Relaxed structures from a DFT study of these cases:
- an O vacancy with added 2 H near the interface of amorphous Al2O3 on amorphous SiO2
- an O vacancy near the interface of amorphous Al2O3 on amorphous SiO2

They can include metastable forms and reference structures, such as a clean host or a free molecule. Learned potentials proposed many of the starting structures, and made any amorphous part.

A periodic cell (Al52H2O147Si35, charge +4), relaxed in r2SCAN:
236
Lattice="11 0 0 0 11 0 0 0 24.3453" pbc="T T T"
Al 5.531 0.978 0.073
O 0.955 1.93 0.165
Si 7.168 7.44 0.218
O 3.985 8.941 0.165
O 3.132 5.965 0.265
Si 8.883 5.176 0.389
O 4.098 1.911 0.532
Al 6.011 4.791 0.561
O 2.131 10.534 0.593
Al 10.613 2.904 0.798
Al 0.454 0.338 0.857
Al 9.99 7.706 1.016
O 7.664 4.365 1.173
O 6.153 6.579 1.216
O 8.22 8.292 1.187
O 9.78 1.454 1.337
Al 3.709 10.302 1.408
O 1.861 8.036 1.455
O 2.534 3.404 1.602
O 5.33 10.979 1.611
O 9.527 6.046 1.661
Al 2.619 6.487 1.792
O 5.415 3.948 1.967
Al 4.093 2.847 2.215
O 10.969 3.744 2.367
O 10.592 8.409 2.447
Al 8.608 1.235 2.611
O 0.562 10.842 2.617
Al 1.307 9.181 2.748
Al 7.923 9.028 2.832
O 7.685 10.74 2.816
Al 5.707 6.734 2.937
O 7.094 2.126 3.035
Al 7.021 3.939 2.959
Al 9.994 5.03 3.033
O 3.972 6.69 3
O 3.081 9.869 3.01
Al 1.617 3.716 3.052
O 1.772 5.571 3.141
Al 5.973 0.652 3.163
O 4.392 1.623 3.503
O 6.586 8.093 3.591
O 8.598 4.287 3.78
O 3.334 3.803 3.928
O 6.153 5.329 3.94
Al 0.319 0.853 4.011
O 1.508 2.152 4.045
O 9.636 1.432 4.066
Al 3.278 5.547 4.194
Al 10.428 7.803 4.159
O 8.863 8.559 4.264
O 10.245 6.083 4.408
O 1.06 8.444 4.36
O 5.541 10.509 4.539
Al 3.775 10.233 4.569
Al 3.17 2.236 4.864
Al 7.459 8.049 5.333
O 3.026 0.528 5.549
Al 9.086 5.093 5.511
O 0.332 10.809 5.51
Al 9.366 2.341 5.559
O 3.271 8.862 5.608
O 10.623 3.56 5.731
O 4.072 5.685 5.736
Al 6.017 5.785 5.7
O 7.799 6.326 5.739
Al 1.462 8.438 6.064
Al 6.443 10.777 6.067
O 6.463 1.451 6.227
O 8.225 3.55 6.197
O 5.832 7.548 6.212
O 7.883 9.698 6.23
Al 9.706 10.185 6.424
O 3.097 3.043 6.518
O 10.431 8.431 6.455
Al 1.679 0.188 6.605
O 1.532 6.836 6.637
O 9.479 1.025 6.734
Al 4.472 8.469 6.766
Al 6.804 2.934 6.93
O 5.82 4.398 6.871
Al 4.039 4.472 7.098
O 9.901 5.569 7.165
O 5.346 9.953 7.177
Al 10.74 4.042 7.398
O 1.7 9.647 7.515
Al 10.158 7.19 7.724
O 1.221 1.408 7.766
O 1.338 4.314 8.091
Al 1.789 6.011 8.07
Al 10.486 1.102 8.282
Al 2.378 2.806 8.3
O 9.989 10.296 8.281
O 3.516 5.897 8.376
O 10.003 2.839 8.538
O 3.867 8.43 8.54
O 4.087 3.445 8.71
O 6.949 2.781 8.752
O 8.701 7.768 8.765
Al 5.702 9.897 8.869
O 0.472 6.844 9.061
Al 2.416 9.347 9.078
Al 8.643 9.557 9.094
O 7.281 10.661 9.105
Al 4.64 6.89 9.332
O 5.971 5.668 9.44
O 4.997 0.406 9.532
Al 8.605 3.291 9.472
Al 5.595 3.877 9.45
O 8.511 4.977 9.62
Al 7.648 6.444 9.604
O 6.046 8.287 9.691
O 1.803 2.561 10.029
Al 6.596 1.169 10.105
O 2.505 10.765 10.073
O 10.861 0.782 10.263
O 8.394 1.685 10.505
O 2.032 8.229 10.604
Al 0.553 7.234 10.758
Al 1.597 1.053 10.914
O 5.895 2.878 10.938
O 9 10.067 10.865
Al 4.189 0.052 11.051
Si 9.5 0.644 11.136
O 4.33 6.982 11.156
Al 1.159 3.543 11.349
O 10.462 4.113 11.283
O 7.579 7.107 11.329
H 9.594 9.347 11.264
O 10.1 7.922 11.374
Al 5.92 8.008 11.488
O 4.266 9.362 11.525
O 6.007 0.335 11.732
Si 3.277 8.124 11.718
O 2.648 4.229 11.897
O 3.117 0.999 12.079
O 7.765 4.158 12.187
O 0.951 6.251 12.269
Si 8.892 7.331 12.313
O 0.83 2.074 12.395
Si 6.356 3.388 12.452
Si 9.35 4.34 12.468
H 0.026 6.072 12.633
O 9.652 0.822 12.711
O 9.476 5.921 12.889
O 5.134 4.311 12.977
O 6.042 8.375 13.133
Si 3.517 4.157 13.246
O 2.668 7.872 13.172
Si 6.205 0.596 13.364
O 6.708 2.141 13.411
O 8.616 8.429 13.418
Si 10.589 1.924 13.495
O 9.825 3.344 13.639
Si 3.298 1.169 13.73
Si 1.877 6.561 13.735
O 4.738 0.51 14.029
O 3.273 2.757 14.042
O 2.932 5.42 14.111
Si 7.195 8.903 14.116
O 7.184 10.541 14.072
O 2.172 0.266 14.421
O 0.658 6.753 14.718
O 10.975 1.449 14.946
O 7.133 8.205 15.521
Si 1.114 0.517 15.649
Si 0.006 6.543 16.239
O 0.428 10.192 16.186
O 9.774 5.493 16.278
O 10.394 7.959 16.672
O 1.912 1.277 16.779
O 1.239 6.029 17.096
Si 6.901 7.934 17.107
O 5.445 7.258 17.262
Si 10.778 9.34 17.414
O 8.17 1.187 17.641
O 7.867 6.741 17.599
Si 8.871 5.481 17.666
O 7.083 9.433 17.737
O 1.586 3.556 17.813
O 8.206 3.995 17.799
O 3.111 8.016 17.872
O 3.518 5.44 18.11
O 9.527 10.051 18.098
Si 1.865 2.028 18.204
Si 1.936 5.077 18.204
Si 4.235 6.902 18.253
Si 8.047 10.653 18.285
Si 8.055 2.561 18.57
O 0.801 9.056 18.603
O 3.296 1.903 18.937
O 9.872 5.858 18.876
Si 2.34 8.881 18.993
O 3.041 10.315 19.075
O 0.785 1.267 19.177
O 6.588 2.382 19.256
O 1.279 5.304 19.665
O 9.164 2.53 19.777
O 4.727 7.041 19.8
O 7.507 10.957 19.792
Si 3.46 0.616 19.918
Si 10.791 5.685 20.198
O 4.978 0.457 20.321
Si 6.434 1.104 20.259
O 2.438 8.07 20.378
Si 0.85 1.115 20.823
Si 3.754 7.417 21.049
O 9.972 4.66 21.135
O 10.993 6.942 21.147
O 2.417 0.807 21.172
Si 9.811 3.076 21.17
O 0.322 2.528 21.382
O 10.909 0.018 21.537
O 6.69 1.627 21.744
O 4.452 8.592 21.919
O 3.416 6.159 21.979
O 9.739 8.831 22.224
O 8.932 2.64 22.459
Si 10.966 7.789 22.488
Si 9.961 10.35 22.68
O 8.542 0.086 22.832
O 1.407 8.46 22.796
Si 7.832 1.532 22.856
O 2.754 3.829 23.093
Si 5.047 9.219 23.243
O 5.226 10.787 23.223
Si 3.602 5.183 23.252
O 5.189 4.838 23.448
O 6.42 8.426 23.606
O 8.002 6.24 23.847
O 10.577 7.069 23.901
O 9.973 4.188 24.203
Al 2.174 8.865 24.233
O 10.608 10.223 24.181
O 7.064 1.764 24.271
Al 2.56 2.671 24.319

A periodic cell (Al52H2O147Si35, charge +4), relaxed in r2SCAN:
236
Lattice="11 0 0 0 11 0 0 0 24.3453" pbc="T T T"
Al 5.545 0.924 0.07
O 0.984 1.876 0.201
O 3.133 5.939 0.222
Si 7.173 7.358 0.186
O 4 8.893 0.175
Si 8.925 5.117 0.384
O 4.089 1.823 0.543
Al 6.06 4.694 0.546
O 2.124 10.448 0.642
Al 10.652 2.855 0.834
Al 0.465 0.296 0.898
Al 9.984 7.687 0.947
O 8.212 8.238 1.149
O 7.715 4.311 1.194
O 6.18 6.497 1.196
O 9.808 1.422 1.39
Al 3.736 10.261 1.413
O 1.88 7.963 1.458
O 2.566 3.372 1.6
O 9.579 6.013 1.645
O 5.366 10.928 1.614
Al 2.647 6.422 1.773
O 5.452 3.867 1.959
Al 4.115 2.779 2.218
O 0.003 3.706 2.393
O 10.607 8.414 2.358
Al 8.647 1.192 2.667
Al 1.347 9.16 2.714
O 0.584 10.815 2.66
Al 7.918 8.985 2.792
O 7.716 10.699 2.821
Al 5.744 6.691 2.908
Al 7.045 3.893 2.97
Al 10.021 4.992 3.034
O 4.014 6.636 2.951
O 3.11 9.825 3.02
O 7.131 2.085 3.057
Al 1.655 3.663 3.062
Al 6.005 0.606 3.172
O 1.833 5.512 3.162
O 4.406 1.547 3.505
O 6.58 8.069 3.556
O 8.616 4.29 3.799
O 3.397 3.729 3.91
O 6.16 5.291 3.933
Al 10.426 7.763 4.015
Al 0.348 0.807 4.067
O 9.662 1.383 4.133
O 1.533 2.116 4.074
Al 3.387 5.469 4.141
O 8.864 8.455 4.198
O 1.037 8.394 4.318
O 10.335 6.05 4.415
O 5.565 10.469 4.548
Al 3.796 10.218 4.58
Al 3.201 2.195 4.885
Al 7.465 8.026 5.305
Al 9.095 5.06 5.522
O 3.058 0.505 5.585
Al 9.367 2.295 5.627
O 3.239 8.853 5.624
O 0.405 10.724 5.553
O 10.628 3.542 5.747
O 4.084 5.643 5.715
Al 6.033 5.753 5.703
O 7.818 6.306 5.734
H 0.915 6.288 5.799
Al 1.377 8.564 6.026
O 6.635 1.44 6.134
Al 6.505 10.761 6.057
O 5.828 7.533 6.17
O 7.934 9.667 6.162
O 8.27 3.548 6.268
O 1.527 6.746 6.41
O 3.106 3.02 6.525
O 10.478 8.414 6.522
Al 9.711 10.16 6.542
Al 1.717 0.195 6.667
O 9.564 0.997 6.806
O 5.833 4.352 6.848
Al 4.49 8.482 6.757
Al 6.846 2.889 6.996
Al 4.058 4.443 7.095
O 9.974 5.603 7.14
O 5.382 9.953 7.157
Al 10.693 4.011 7.422
O 1.704 9.622 7.539
O 1.238 1.397 7.824
Al 10.038 7.221 7.791
Al 1.765 5.999 8.01
O 1.318 4.322 8.054
Al 2.365 2.819 8.337
O 3.479 5.961 8.286
Al 10.499 1.071 8.407
O 10.005 10.253 8.372
O 3.851 8.43 8.504
O 10.056 2.841 8.613
O 4.03 3.518 8.738
O 6.778 2.664 8.76
O 8.631 7.787 8.778
Al 5.76 9.936 8.854
O 0.522 6.907 8.95
O 7.324 10.699 9.032
Al 2.444 9.372 9.1
Al 4.62 6.911 9.312
Al 8.685 9.582 9.33
O 5.936 5.678 9.396
O 5.008 0.406 9.514
Al 5.595 3.858 9.455
O 8.486 4.991 9.577
Al 7.602 6.448 9.607
O 6.018 8.32 9.679
Al 9.017 3.408 9.896
Al 6.649 1.235 10.017
O 1.74 2.583 10.058
O 2.502 10.808 10.059
O 10.821 0.783 10.354
O 8.412 1.772 10.575
O 2.041 8.248 10.577
Al 0.566 7.265 10.684
Al 1.564 1.048 10.946
O 5.846 2.96 10.988
O 8.851 10.132 10.987
Al 4.213 0.091 11.05
O 4.319 7.002 11.138
Si 9.421 0.589 11.232
O 10.063 7.826 11.181
O 10.264 3.961 11.26
O 7.536 7.114 11.314
Al 1.122 3.536 11.4
Al 5.912 8.049 11.474
O 4.244 9.388 11.529
O 5.987 0.397 11.715
Si 3.27 8.14 11.711
O 2.614 4.229 11.918
O 3.085 0.991 12.093
O 0.914 6.215 12.188
Si 8.904 7.408 12.209
O 7.72 4.199 12.283
O 0.82 2.112 12.459
Si 6.294 3.424 12.495
H 10.958 6.114 12.543
Si 9.283 4.382 12.588
O 9.6 0.929 12.791
O 9.483 5.972 12.834
O 5.089 4.362 13.044
O 2.618 7.856 13.139
O 6.049 8.42 13.115
Si 6.195 0.619 13.346
Si 3.478 4.166 13.278
O 6.655 2.177 13.448
O 8.645 8.445 13.372
Si 10.577 1.97 13.559
Si 3.29 1.168 13.743
O 9.9 3.45 13.73
Si 1.808 6.551 13.685
O 4.728 0.499 14.02
O 7.197 10.576 14.043
O 3.261 2.757 14.06
O 2.844 5.416 14.127
Si 7.234 8.938 14.065
O 2.17 0.293 14.475
O 0.573 6.769 14.644
O 10.969 1.483 15.006
O 7.179 8.239 15.476
Si 1.105 0.538 15.694
O 9.723 5.508 16.242
Si 10.94 6.577 16.175
O 0.45 10.188 16.206
O 10.313 7.988 16.61
O 1.858 1.286 16.861
O 1.196 6.106 17.031
Si 6.902 7.984 17.051
O 5.426 7.356 17.199
Si 10.752 9.329 17.399
O 8.161 1.229 17.647
Si 8.824 5.506 17.633
O 7.822 6.766 17.574
O 7.093 9.477 17.689
O 1.645 3.637 17.76
O 8.149 4.026 17.792
O 3.155 8.196 17.906
O 3.491 5.582 18.042
Si 1.925 5.176 18.136
O 9.535 10.096 18.09
Si 1.867 2.123 18.234
Si 4.237 7.023 18.219
Si 8.049 10.684 18.263
Si 8.018 2.597 18.576
O 0.739 8.945 18.593
O 9.838 5.887 18.829
O 3.308 1.946 18.936
Si 2.27 8.907 19.053
O 0.776 1.494 19.286
O 6.56 2.381 19.278
O 2.783 10.401 19.28
O 1.264 5.385 19.601
O 9.13 2.605 19.781
O 4.751 7.079 19.768
O 7.496 10.954 19.773
Si 3.41 0.703 19.977
Si 10.778 5.764 20.137
Si 6.397 1.071 20.239
O 4.941 0.41 20.258
O 2.422 8.003 20.377
Si 0.851 1.237 20.913
Si 3.762 7.378 21.023
O 10.014 4.74 21.11
O 10.937 7.05 21.059
Si 9.703 3.183 21.19
O 2.446 1.07 21.262
O 0.077 10.968 21.547
O 0.118 2.501 21.59
O 6.609 1.526 21.753
O 3.471 6.093 21.937
O 4.412 8.559 21.927
O 9.715 8.911 22.233
O 8.641 2.944 22.394
Si 10.927 7.83 22.442
Si 10.034 10.421 22.674
O 8.724 0.341 22.778
Si 7.786 1.647 22.823
O 1.384 8.447 22.803
O 2.772 3.78 23.089
Si 3.626 5.133 23.23
Si 5.052 9.155 23.24
O 5.26 10.717 23.237
O 5.205 4.771 23.454
O 6.415 8.327 23.565
O 8.018 6.154 23.835
O 10.528 7.047 23.822
O 10.025 4.126 24.219
Al 2.19 8.794 24.236
O 10.605 10.223 24.198
O 7.03 1.791 24.257
Al 2.579 2.624 24.316

A periodic cell (Al52H2O147Si35, charge +4), relaxed in r2SCAN:
236
Lattice="11 0 0 0 11 0 0 0 24.3453" pbc="T T T"
Al 5.519 0.976 0.067
Si 7.17 7.435 0.148
O 0.988 1.909 0.206
O 3.111 5.969 0.213
O 3.991 8.869 0.184
Si 8.924 5.196 0.364
O 4.149 1.988 0.537
Al 6.048 4.792 0.551
O 2.162 10.502 0.62
Al 10.634 2.891 0.807
Al 0.49 0.322 0.905
Al 10.011 7.788 0.959
O 8.211 8.322 1.101
O 7.702 4.387 1.179
O 6.168 6.592 1.18
O 9.809 1.445 1.37
O 1.851 8.008 1.448
Al 3.741 10.231 1.416
O 2.546 3.434 1.594
O 9.56 6.095 1.627
O 5.317 10.989 1.621
Al 2.598 6.453 1.747
O 5.439 4.039 2.023
Al 4.118 2.896 2.21
O 10.962 3.747 2.373
O 10.611 8.452 2.418
Al 8.613 1.258 2.622
Al 7.84 9.073 2.708
Al 1.329 9.172 2.743
O 0.608 10.852 2.666
O 7.655 10.785 2.78
Al 5.687 6.759 2.885
O 7.114 2.178 3.04
Al 1.611 3.69 3.044
Al 7.064 3.986 2.956
Al 10.052 5.101 3.002
O 3.96 6.64 2.958
O 3.114 9.808 3.021
O 1.739 5.561 3.126
Al 5.968 0.69 3.168
O 4.405 1.658 3.493
O 6.472 8.191 3.493
O 8.622 4.4 3.771
O 3.327 3.801 3.914
O 6.246 5.463 3.999
Al 0.307 0.859 4.055
O 9.61 1.423 4.109
O 1.497 2.162 4.067
Al 10.378 7.885 4.127
O 8.764 8.515 4.089
Al 3.243 5.532 4.15
O 10.309 6.136 4.41
O 1.054 8.432 4.358
Al 3.773 10.209 4.586
O 5.528 10.556 4.563
Al 3.186 2.219 4.857
Al 7.369 8.164 5.193
O 2.998 0.504 5.532
Al 9.147 5.067 5.464
Al 9.261 2.34 5.597
O 3.241 8.854 5.647
O 0.341 10.796 5.551
O 10.537 3.597 5.672
O 3.966 5.673 5.727
Al 5.822 5.805 5.695
O 8.072 6.61 5.939
O 6.668 1.523 6.128
O 5.8 7.56 6.107
Al 1.387 8.584 6.065
O 7.888 9.745 6.104
Al 6.465 10.847 6.076
O 8.205 3.661 6.225
H 0.681 6.418 6.232
O 10.315 8.447 6.303
O 3.189 2.959 6.507
Al 9.675 10.263 6.488
O 1.458 6.858 6.636
Al 1.679 0.229 6.655
O 9.515 1.087 6.8
O 5.793 4.436 6.828
Al 4.476 8.513 6.8
Al 6.819 2.975 7.017
Al 4.019 4.423 7.118
O 10.086 5.654 7.129
Al 9.287 7.221 7.159
O 5.387 9.972 7.177
Al 10.727 4.008 7.357
O 1.657 9.656 7.543
O 1.228 1.433 7.816
O 1.402 4.282 7.84
Al 1.806 5.938 8.113
O 3.518 5.95 8.327
O 9.999 10.296 8.295
Al 10.483 1.129 8.411
Al 2.367 2.807 8.358
O 3.803 8.438 8.507
O 10.067 2.913 8.587
O 4.023 3.512 8.741
O 8.52 7.818 8.676
O 6.732 2.711 8.762
Al 5.767 9.958 8.887
O 7.335 10.703 9.034
Al 2.397 9.412 9.137
H 10.689 5.936 9.197
Al 8.721 9.6 9.294
O 0.576 6.318 9.371
Al 4.634 6.929 9.356
O 5.006 0.417 9.537
Al 5.549 3.851 9.536
O 8.617 5.074 9.487
O 5.956 5.669 9.452
Al 7.624 6.452 9.646
O 5.96 8.341 9.705
Al 6.664 1.254 10.038
Al 9.097 3.48 9.957
O 1.725 2.757 10.064
O 2.475 10.872 10.072
O 10.867 0.866 10.305
O 8.45 1.775 10.518
O 1.998 8.172 10.523
O 8.968 10.14 10.936
Al 1.59 1.216 10.964
O 5.849 2.902 11.022
Al 0.648 7.038 10.999
Al 4.205 0.085 11.077
Si 9.485 0.62 11.193
O 4.322 7.001 11.165
O 10.3 4.016 11.259
O 7.567 7.166 11.305
O 10.14 7.729 11.26
Al 1.313 3.812 11.5
Al 5.916 8.042 11.506
O 4.146 9.387 11.576
O 6.032 0.333 11.706
Si 3.212 8.104 11.703
O 3.02 4.021 11.889
O 3.118 1.036 12.106
O 7.84 4.074 12.108
O 1.147 5.732 12.106
Si 8.938 7.375 12.268
O 0.901 2.279 12.462
Si 6.422 3.368 12.498
Si 9.354 4.421 12.591
O 9.714 0.968 12.74
O 9.321 5.966 12.965
O 2.426 7.721 13.039
O 6.055 8.443 13.132
O 5.325 4.347 13.163
Si 6.255 0.567 13.338
Si 3.708 4.099 13.325
O 6.769 2.106 13.429
O 8.668 8.486 13.361
Si 10.65 2.038 13.533
Si 1.796 6.289 13.59
O 9.917 3.475 13.749
Si 3.366 1.157 13.76
O 4.785 0.432 13.992
O 2.971 5.332 14.11
Si 7.266 8.925 14.078
O 7.253 10.558 14.079
O 3.451 2.72 14.154
O 2.23 0.297 14.482
O 0.588 6.517 14.584
O 0.037 1.517 14.973
O 7.205 8.189 15.471
Si 1.127 0.53 15.666
Si 10.97 6.472 16.119
O 0.433 10.172 16.112
O 9.738 5.429 16.268
O 10.382 7.922 16.494
O 1.843 1.218 16.895
O 1.208 6.056 17.034
Si 6.914 7.941 17.041
O 5.444 7.298 17.194
Si 10.766 9.275 17.29
Si 8.838 5.468 17.647
O 7.848 6.738 17.576
O 8.182 1.189 17.654
O 7.07 9.441 17.678
O 1.68 3.595 17.776
O 8.157 3.991 17.832
O 3.184 8.191 17.881
O 9.527 10.009 17.986
Si 1.937 5.14 18.145
O 3.499 5.567 18.078
Si 1.89 2.079 18.248
Si 4.248 7.009 18.215
Si 8.064 10.628 18.231
O 0.754 8.94 18.504
Si 8.045 2.551 18.593
O 9.839 5.866 18.849
O 3.341 1.902 18.936
Si 2.268 8.893 19.008
O 0.809 1.471 19.326
O 6.6 2.323 19.319
O 2.786 10.373 19.301
O 1.266 5.343 19.611
O 9.167 2.55 19.792
O 4.756 7.108 19.769
O 7.54 10.884 19.76
Si 3.445 0.666 19.983
Si 10.784 5.727 20.144
Si 6.442 0.992 20.247
O 4.974 0.352 20.259
O 2.393 7.98 20.335
Si 0.9 1.222 20.948
Si 3.742 7.401 21.002
O 10.022 4.701 21.12
O 10.936 7.009 21.08
Si 9.726 3.143 21.198
O 2.499 1.058 21.281
O 0.142 2.474 21.624
O 0.15 10.95 21.619
O 6.662 1.401 21.777
O 3.468 6.121 21.928
O 4.361 8.598 21.917
O 9.738 8.902 22.246
O 8.655 2.905 22.399
Si 10.938 7.805 22.448
Si 10.088 10.394 22.715
Si 7.822 1.604 22.85
O 1.396 8.428 22.795
O 8.795 0.324 22.861
O 2.743 3.821 23.074
Si 3.607 5.166 23.219
Si 5.005 9.189 23.229
O 5.141 10.76 23.27
O 5.184 4.803 23.465
O 6.401 8.403 23.531
O 7.993 6.212 23.811
O 10.527 7.062 23.85
O 10.002 4.174 24.209
Al 2.173 8.837 24.226
O 7.054 1.758 24.277
Al 2.582 2.675 24.313
O 10.65 10.16 24.257

A periodic cell (Al52H2O147Si35), relaxed in r2SCAN:
236
Lattice="11 0 0 0 11 0 0 0 24.3453" pbc="T T T"
Al 2.435 8.445 0.035
Al 5.4 1.005 0.102
Al 2.534 2.91 0.114
O 2.923 6.334 0.196
Si 7.204 7.442 0.236
O 4.24 8.721 0.283
O 1.08 1.953 0.356
Si 8.961 5.178 0.429
O 4.112 2.163 0.472
Al 6.045 4.832 0.56
O 2.439 10.308 0.584
Al 0.921 0.209 0.747
Al 10.562 2.825 0.85
O 7.7 4.362 1.12
O 6.138 6.555 1.148
O 9.49 1.546 1.182
O 8.185 8.333 1.226
Al 9.934 7.754 1.259
Al 3.903 9.986 1.603
O 5.189 0.185 1.692
O 2.666 3.71 1.733
O 9.578 6.05 1.686
O 1.943 8.019 1.69
Al 2.433 6.331 1.925
O 5.478 4.101 2.033
Al 4.203 2.96 2.148
O 10.958 3.573 2.405
O 0.672 10.847 2.5
Al 8.55 1.297 2.575
O 10.616 8.494 2.635
O 5.857 8.512 2.822
Al 7.484 9.114 2.8
O 7.553 10.857 2.779
Al 5.479 6.826 2.881
Al 1.335 9.179 2.915
Al 7.164 4.113 2.979
Al 10.347 5.157 3.035
O 1.241 5.566 2.968
O 7.113 2.28 3.095
Al 5.953 0.858 3.215
Al 1.57 3.717 3.178
O 3.744 6.463 3.165
O 3.124 9.852 3.169
O 4.443 1.977 3.581
O 8.78 4.392 3.708
Al 0.361 0.853 3.912
O 1.657 2.028 3.888
O 6.373 5.61 3.869
O 9.664 1.403 3.96
O 8.471 8.412 4.06
O 2.881 4.084 4.369
O 10.198 6.26 4.383
Al 10.284 7.992 4.376
O 1.042 8.594 4.583
O 5.559 10.797 4.602
Al 3.894 10.192 4.711
Al 3.043 5.789 4.754
Al 3.172 2.299 4.921
Al 9.51 2.403 5.415
Al 9.152 5.166 5.399
O 3.006 0.497 5.549
O 10.922 3.421 5.466
O 0.249 10.926 5.472
O 3.638 8.7 5.593
Al 6.239 5.938 5.666
Al 7.911 8.181 5.739
O 6.133 7.788 5.773
O 4.384 5.838 5.917
O 7.984 6.358 6.033
O 1.94 6.548 6.03
Al 1.98 8.328 6.049
O 8.383 3.582 6.058
Al 6.426 10.902 6.15
O 9.841 8.357 6.214
O 7.933 9.992 6.157
Al 9.68 10.416 6.438
Al 1.621 0.196 6.594
O 3.45 2.918 6.599
O 9.501 1.239 6.721
O 6.492 1.496 6.699
O 6.084 4.439 6.748
O 10.244 5.508 6.812
Al 4.824 8.173 6.9
Al 7.08 3.038 7.079
Al 0.077 4.032 7.091
Al 4.37 4.391 7.143
O 5.323 9.921 7.156
O 1.741 9.604 7.371
O 1.261 1.512 7.713
Al 9.821 6.961 7.688
O 1.651 4.374 7.758
Al 2.079 6.127 7.802
O 3.28 7.755 8.035
O 9.967 10.485 8.208
Al 10.485 1.333 8.295
Al 2.563 2.875 8.28
O 10.152 3.148 8.375
O 5.79 7.267 8.418
O 0.5 6.99 8.495
O 8.541 8.105 8.486
O 4.332 3.508 8.782
O 8.677 5.702 8.827
Al 5.4 10.387 8.8
O 7.274 3.272 8.881
Al 2.488 9.259 9.039
Al 7.393 6.852 9.121
Al 8.663 9.742 9.127
Al 4.3 6.547 9.186
Al 8.888 4.013 9.264
O 7.065 10.456 9.34
O 4.202 9.446 9.619
O 4.942 0.836 9.669
Al 5.756 3.699 9.776
O 1.944 2.818 9.981
O 2.194 10.83 9.98
O 10.729 1.086 10.143
O 5.881 5.4 10.285
Al 0.711 6.65 10.256
O 1.911 8.076 10.421
Al 6.515 0.876 10.564
Al 1.491 1.289 10.778
O 9.365 9.913 10.755
O 8.18 1.276 10.876
O 9.339 3.96 10.924
O 7.535 7.221 10.934
H 10.164 8.648 10.944
Al 3.86 10.729 10.942
O 4.239 7.101 11.01
Si 9.543 0.488 11.142
O 10.233 7.631 11.12
O 5.87 2.647 11.241
Al 1.307 4.107 11.247
H 3.52 3.274 11.418
Al 5.886 6.654 11.589
Si 2.996 8.011 11.7
O 5.679 10.896 11.832
O 2.998 1.004 12.009
O 3.127 3.978 11.962
Si 8.845 7.275 11.986
O 0.785 2.431 12.139
O 3.46 9.438 12.15
Si 8.938 4.307 12.421
O 10.024 0.691 12.672
O 7.351 4.155 12.731
O 0.819 4.957 12.745
O 9.149 5.885 12.694
Si 6.275 2.981 12.811
O 2.27 7.175 12.861
O 8.48 8.338 13.125
O 6.045 7.354 13.152
Si 10.658 2.075 13.28
Si 5.9 0.137 13.424
O 9.636 3.302 13.449
O 6.698 1.579 13.512
Si 3.047 0.896 13.646
O 5.069 3.699 13.614
Si 3.468 3.805 13.619
Si 1.601 5.953 13.698
Si 7.06 8.323 13.963
O 4.479 0.36 14.142
O 6.648 9.892 14.091
O 2.866 2.434 14.181
O 1.889 0.016 14.344
O 2.877 5.108 14.335
O 0.067 1.759 14.803
O 0.625 6.566 14.814
O 7.28 7.767 15.449
Si 0.924 0.597 15.524
O 10.992 10.466 16.169
Si 10.991 6.559 16.291
O 9.769 5.507 16.477
O 10.399 8.02 16.639
O 1.838 1.225 16.686
Si 6.924 7.814 17.025
O 5.441 7.191 17.235
O 1.159 6.165 17.316
Si 10.679 9.428 17.371
O 7.075 9.389 17.5
O 8.195 1.144 17.693
O 1.599 3.61 17.694
O 7.832 6.718 17.79
O 3.131 8.047 17.806
Si 8.891 5.503 17.852
O 8.268 3.986 17.975
Si 1.82 2.061 18.053
O 3.466 5.476 18.214
Si 4.221 6.927 18.242
Si 7.966 10.574 18.238
Si 1.881 5.095 18.268
O 9.438 9.928 18.259
O 0.868 9.262 18.433
Si 8.071 2.51 18.639
O 3.236 1.92 18.828
Si 2.363 8.954 18.887
O 3.174 10.33 18.993
O 0.701 1.395 19.051
O 9.848 5.953 19.081
O 6.57 2.344 19.253
O 7.263 10.82 19.687
Si 3.404 0.666 19.845
O 1.217 5.147 19.754
O 4.698 7.156 19.789
O 9.108 2.417 19.901
Si 6.381 1.073 20.259
O 2.395 8.165 20.305
O 4.862 0.635 20.439
Si 10.783 5.634 20.369
Si 0.751 1.165 20.677
O 2.291 0.785 21.032
Si 3.703 7.522 21.03
O 9.852 4.609 21.206
O 10.714 0.088 21.259
Si 9.766 3.022 21.27
O 0.315 2.549 21.379
O 0.116 6.76 21.442
O 6.798 1.545 21.712
O 3.384 6.226 21.923
O 4.426 8.631 21.959
O 9.95 8.861 22.183
O 8.962 2.545 22.584
Si 0.11 7.822 22.648
Si 10.032 10.413 22.583
Si 7.835 1.43 22.93
O 1.604 8.386 22.891
O 8.539 10.979 22.86
O 2.543 4.067 23.217
Si 3.47 5.373 23.293
Si 5.128 9.163 23.289
O 5.22 10.738 23.306
O 6.538 8.379 23.489
O 5.011 4.931 23.569
O 8.104 6.266 23.874
O 10.871 10.52 23.941
O 10.656 7.327 24.121
O 6.951 1.734 24.244
O 10.081 4.213 24.238
